Computed values

| crystal | symmetry | functional | bulk modulus K [GPa] | measured |
|---|---|---|---|---|
| HfZrRh2Bi2 intermetallic | Pm | r2SCAN meta-GGA | 136 | - |
| vanadia (V2O5) | P-1 | r2SCAN meta-GGA | 55 | V2O5 (Pmmn): bulk modulus = 50 GPa |
| Sc4NiRh2Au intermetallic | R-3m | r2SCAN meta-GGA | 130 | - |
| ScPtAl2 intermetallic | Cmcm | r2SCAN meta-GGA | 124 | - |
| AuGeTe | Pmn2_1 | r2SCAN+rVV10 | 38 | - |
| nickel platinum silicide Ni2PtSi4 | R-3m | r2SCAN meta-GGA | 181 | - |
| rhodium indium tin boride Rh6In2Sn3B2 | P-62m | r2SCAN meta-GGA | 159 | - |
| YNi4Ga2Al intermetallic | R-3m | r2SCAN meta-GGA | 129 | - |
| indium aluminum fluoride In2AlF6 | C2/m | r2SCAN meta-GGA | 60 | - |
| calcium vanadium oxide CaV2O4 | Fddd | r2SCAN+U | 114 | - |
| rubidium copper tantalum selenide Rb2CuTaSe4 | Fddd | r2SCAN+rVV10 | 22 | - |
| barium niobium oxide Ba6Nb2O11 | P1 | r2SCAN meta-GGA | 87 | - |
| Sc4ZnC2Bi | P-6m2 | r2SCAN meta-GGA | 90 | - |
| ZrO2 | Pbca | r2SCAN meta-GGA | 181 | bulk modulus = 220 GPa (high-pressure orthorhombic-I, powder, isothermal, zero-pressure value from 10-25 GPa data, derivative assumed 5, static compression) |
| CrMoY2Si2C | Cm | r2SCAN meta-GGA | 125 | - |
| Y4SbSe3 | I4/mmm | r2SCAN+rVV10 | 80 | - |